{"compound": "ReRuFeAl", "space_group": "F4̄3m, cubic", "method": "MACE-MPA-0 (machine-learned potential)", "bulk modulus [GPa]": 235}
{"compound": "SrInAs", "space_group": "P6̄m2, hexagonal", "method": "LDA", "formation energy [eV/atom]": -0.6}
{"compound": "Y₄PdAu₂Zn", "space_group": "R3̄m, rhombohedral", "system": "uniaxially strained by +2% along [112̄0]", "method": "HISS", "calculated band gap [eV]": 0.0}
{"compound": "GaB₂As₂Sb", "space_group": "Imm2, orthorhombic", "system": "+1% equibiaxial strain in (100), other strain components zero", "method": "HSE06", "calculated band gap [eV]": 0.0}
{"compound": "YAg₂Ga₂", "space_group": "I4/mmm, tetragonal", "system": "pressurized to 5 GPa", "method": "PET-OMat-S (machine-learned potential)", "volume [Å³/atom]": 19}
{"compound": "PdAuGa₂", "space_group": "P4/mmm, tetragonal", "method": "GGA-PBEsol", "lowest optical phonon at the zone centre (negative if imaginary) [cm⁻¹]": 48.53}
{"compound": "C₇H₄Cl₂O", "space_group": "P2₁, monoclinic", "method": "rVV10", "formation energy [eV/atom]": -0.2}
{"compound": "AgAsF4", "space_group": "Pmn21", "method": "GGA-PBEsol", "remark": "without LO-TO splitting", "highest zone-center phonon frequency [cm-1]": 549}